DFT results

At the PBEsol on r2SCAN geometries level, ruthenium vacancy in amorphous Ru50Zr50 (arithmetic mean over sites) (remark: not checked against measurements; a learned potential made the glass; sites were chosen for an easy hop of the host's atom) shows an E_form with bulk Ru as the reference of 0.95 eV.
At the optB88-vdW//rev-vdW-DF2 level, CH3CHC adsorbed on Al-terminated Al3Ti(110) (remark: the same calculation in rev-vdW-DF2 missed its lab check) shows a formation energy ΔEf with respect to gaseous CH4 and H2 of 2.76 eV.
At the HSE06 level, fluorine incorporated in place of oxygen in an amorphous In-Ga-O network (In-to-Ga ratio of 2 to 1) (O site originally coordinated by Ga (1.84 Å) and two In (2.11, 2.20 Å), EF at the CBM, referenced to ½F2 and ½O2) (remark: a learned potential made the glass; not checked against measurements; one site in one model) shows an energy required to form the defect in charge state +1 of -0.96 eV and an energy required to form the defect in charge state -1 of 0.99 eV.
At the RPBE on r2SCAN geometries level, a vacancy of Ta in amorphous Ta75Si25 (mean over sites) (remark: not checked against measurements; a learned potential made the glass; sites were chosen for an easy hop of the host's atom) shows an E_form with bulk Ta as the reference of 2.60 eV.
At the rev-vdW-DF2 level, Cp adsorbed on Si-terminated ZrSi2(021) (axes c < a < b) (remark: this method missed its lab check) shows a formation energy ΔEf with respect to gaseous CH4 and H2 of 5.03 eV.
According to optB88-vdW//rev-vdW-DF2, Mo(cyclo-CCHCHCHCHCH)(C6H6) adsorbed on the Mo(321) surface (remark: the same calculation in rev-vdW-DF2 missed its lab check) has a formation energy referenced to solid Mo and gas-phase CH4 and H2 of 9.16 eV.
According to RPBE//rev-vdW-DF2, Co(CO)2 adsorbed on Co/Si-terminated CoSi(100) precovered with 8.5 SiCl per nm² (1.17 nm² cell) (remark: the same calculation in rev-vdW-DF2 missed its lab check on clean surfaces; the layer rearranges into a higher form than its reference, and a lower one may exist; the search may have missed a lower arrangement of the layer) has a formation energy referenced to solid Co and gas-phase CH4, H2O and H2 of 5.02 eV and an adsorption energy penalty vs. the clean surface (positive = weaker binding) of 2.09 eV.
At the DD-PBE0 level, N on O's site in amorphous InGaZnO4 of low density (5.53 g/cm³) (at an O site originally bonded to Ga at 1.86 Å, Zn at 1.96 Å, In at 2.11 Å, Fermi level at the conduction band minimum, against ½N2 and ½O2) (remark: a learned potential made the glass; not checked against measurements, and a related check on crystals missed; one site in one model) shows an energy required to form the defect in charge state +1 of 5.91 eV and an energy required to form the defect in charge state -1 of 3.24 eV.
According to rev-vdW-DF2, CH3NHCH2CH adsorbed on Ni(111) (remark: this method missed its lab check) has a formation energy taking CH4(g), NH3(g) and H2(g) as reference states of 2.20 eV.
According to rev-vdW-DF2, adsorbed Pt(CH3)3 on Pt(111) (remark: this method missed its lab check) has a formation energy referenced to solid Pt and gas-phase CH4 and H2 of 1.71 eV.
According to RPBE//rev-vdW-DF2, Ir(hfac)(CO) adsorbed on Ir(111) (hfac: hexafluoroacetylacetonate) (remark: the same calculation in rev-vdW-DF2 missed its lab check) has an energy of formation from Ir(s), CH4(g), H2O(g), HF(g) and H2(g) of 14.21 eV.
At the RPBE//rev-vdW-DF2 level, Al(C2H5)I on the Al-terminated (110) surface of Al3Ta (remark: the same calculation in rev-vdW-DF2 missed its lab check) shows a formation energy referenced to solid Al and gas-phase CH4, HI and H2 of 0.14 eV.
According to rev-vdW-DF2, RuO(EtCp) adsorbed on Ru(0001) (remark: this method missed its lab check) has a formation energy referenced to solid Ru and gas-phase CH4, H2O and H2 of 5.86 eV.
According to r²SCAN, O interstitial in amorphous Ga-Zn-O (Ga:Zn = 1:2) (site hosting a peroxo group at defect charge 0, one O neighboring Ga at 1.95 Å and Zn at 2.07 and 2.25 Å, its partner Zn at 2.07 and 2.09 Å, Fermi level at the bottom of the conduction band, with respect to 1/2 O2) (remark: a learned potential made the glass; not checked against measurements, and a related check on crystals missed; one site in one model) has an energy required to form the defect in charge state 0 of 0.60 eV and an energy required to form the defect in charge state -2 of -1.86 eV.
At the RPBE//rev-vdW-DF2 level, Al(N(CH3)2)(Me-amd) adsorbed on Al/Sc-terminated Al3Sc(111) (Me-amd: N,N'-dimethylacetamidinate) (remark: the same calculation in rev-vdW-DF2 missed its lab check) shows a formation energy referenced to solid Al and gas-phase CH4, NH3 and H2 of 6.08 eV.
At the optB88-vdW//rev-vdW-DF2 level, CH2CC on the Si-terminated (110) surface of Mo5Si3 (remark: the same calculation in rev-vdW-DF2 missed its lab check) shows a formation energy ΔEf with respect to gaseous CH4 and H2 of 3.92 eV.
According to RPBE//rev-vdW-DF2, adsorbed CH2C(O)N on Cu(111) (remark: the same calculation in rev-vdW-DF2 missed its lab check) has a formation energy ΔEf with respect to gaseous CH4, NH3, H2O and H2 of 5.63 eV.
At the rev-vdW-DF2 level, CHCHCHC on the Al-terminated (100) surface of RuAl (remark: this method missed its lab check) shows a formation energy ΔEf with respect to gaseous CH4 and H2 of 5.48 eV.
At the optB88-vdW//rev-vdW-DF2 level, AlH(acac)/Rh(111) (acac: acetylacetonate) (remark: the same calculation in rev-vdW-DF2 missed its lab check) shows a formation energy referenced to solid Al and gas-phase CH4, H2O and H2 of 0.91 eV.
According to DD-PBE0, Cl interstitial in 2:3:1 (In:Ga:Zn) amorphous In-Ga-Zn oxide (site where it relaxes to chloride at q = -1, with a Cl–In bond of 2.54 Å and a Cl–Ga bond of 2.56 Å, Fermi level at the CBM, referenced to ½Cl2) (remark: a learned potential made the glass; not checked against measurements; one site in one model) has an energy required to form the defect in charge state -1 of -1.42 eV.
According to rev-vdW-DF2, Co(CO)2 adsorbed on Al/Co-terminated CoAl(110) (remark: this method missed its lab check) has a formation energy referenced to solid Co and gas-phase CH4, H2O and H2 of 2.25 eV.
At the r²SCAN level, a single O2 molecule in an interstitial position in amorphous 1:5 In-Zn oxide (at a site beside a void where it rests at charge -1 as a superoxide ion, with O bonded to Zn at 2.11 Å, Zn at 2.12 Å, and O bonded to Zn at 2.22 Å, Fermi level at the conduction band minimum, against O2 gas) (remark: a learned potential made the glass; not checked against measurements, and a related check on crystals missed; without dispersion; one site in one model) shows an energy required to form the defect in charge state -1 of 0.93 eV.
At the HISS level, nitrogen incorporated in place of oxygen in an amorphous In-Zn-O network (In-to-Zn ratio of 1 to 2) (O site, d(O–Zn) = 1.96, 2.03 Å and d(O–In) = 2.06, 2.46 Å in the defect-free cell, EF = E_CBM, chemical potentials from ½N2 and ½O2) (remark: a learned potential made the glass; not checked against measurements, and a related check on crystals missed; one site in one model) shows an energy required to form the defect in charge state +1 of 5.56 eV and an energy required to form the defect in charge state -1 of 3.72 eV.
At the r²SCAN level, N on O's site in amorphous In-Ga-Zn oxide (In:Ga:Zn = 1:3:2) (at an O site originally bonded to Ga at 1.82 Å, Ga at 1.88 Å, Zn at 1.94 Å, Fermi level at the conduction band minimum, against ½N2 and ½O2) (remark: a learned potential made the glass; not checked against measurements, and a related check on crystals missed; one site in one model) shows an energy required to form the defect in charge state +1 of 5.71 eV and an energy required to form the defect in charge state -1 of 3.80 eV.
According to HISS, fluorine incorporated in place of oxygen in an amorphous In-Ga-O network (In-to-Ga ratio of 1 to 1) (O site, originally CN = 3 with r(O–Ga) = 1.85, 1.88, 2.04 Å, EC − EF = 0, w.r.t. ½F2 and ½O2) (remark: a learned potential made the glass; not checked against measurements; one site in one model; includes a lasting rearrangement of the glass) has an energy required to form the defect in charge state +1 of -0.33 eV.
At the r2SCAN+rVV10//rev-vdW-DF2 level, adsorbed SiHF2 on the Si termination of C49-TiSi2(021) (indexed with a < c < b) (remark: the same calculation in rev-vdW-DF2 missed its lab check) shows a formation energy taking HF(g), SiH4(g) and H2(g) as reference states of -3.41 eV.
At the r2SCAN+rVV10//rev-vdW-DF2 level, AlH(iPr-amd) adsorbed on Co(0001) (iPr-amd: N,N'-diisopropylacetamidinate) (remark: the same calculation in rev-vdW-DF2 missed its lab check; some starts fell apart, so it may be short-lived) shows a formation energy referenced to solid Al and gas-phase CH4, NH3 and H2 of 5.62 eV.
At the r2SCAN+rVV10//rev-vdW-DF2 level, Pt(CH2)(CH3)* on Si-terminated PtSi(011) (setting with b < a < c) (remark: the same calculation in rev-vdW-DF2 missed its lab check) shows a formation energy referenced to solid Pt and gas-phase CH4 and H2 of 1.31 eV.
At the r2SCAN+rVV10//rev-vdW-DF2 level, Al(CH3)2Cp adsorbed on Al/Ir-terminated IrAl(110) (remark: the same calculation in rev-vdW-DF2 missed its lab check) shows a formation energy (against Al(CH3)2Cp(g)) of -3.63 eV and a formation energy referenced to solid Al and gas-phase CH4 and H2 of 4.26 eV.
At the HSE06 level, Cl interstitial in 2:1:1 (In:Ga:Zn) amorphous In-Ga-Zn oxide (relative to ½Cl2 with EF at the conduction band minimum, for a site whose q = -1 configuration is chloride, Cl bridging two In atoms at 2.58 and 2.65 Å) (remark: a learned potential made the glass; not checked against measurements; one site in one model) shows an energy required to form the defect in charge state -1 of -1.62 eV.
According to r2SCAN+rVV10//rev-vdW-DF2, atomic H adsorbed on Hf/N-terminated HfN(100) (remark: the same calculation in rev-vdW-DF2 missed its lab check; the program warned about an electronic state) has an energy of formation from H2(g) of -0.57 eV.
At the RPBE on r2SCAN geometries level, ruthenium vacancy in amorphous Ru72B28 (arithmetic mean over sites) (remark: not checked against measurements; a learned potential made the glass; sites were chosen for an easy hop of the host's atom) shows an E_form with bulk Ru as the reference of 1.38 eV.